Computed values

compound; method; remark; ΔrH(298 K) [eV]
reaction Mo((CH3)3CN)2(N(CH3)2)2(g) + 2 AlH3(N(CH3)3)(g) → Mo(s) + 2 AlH3(g) + 6 CH3NCH2(g) + 3 C2H6(g); ωB97M(2) with measured sublimation enthalpies; the same calculation in ωB97M-V missed its lab check; 7.03